First-principles data

| formula | case | method | remark | energy difference from the polar Pca2_1 film, E − E$_{film}$(Pca2_1) [meV per formula unit] |
|---|---|---|---|---|
| antipolar orthorhombic Pbca HfO$_2$ | epitaxial constraint: polar phase (011), biaxial strain 0%, orientation chosen by lowest energy for this phase | GGA-PBEsol | not checked against measurements | -16.3 |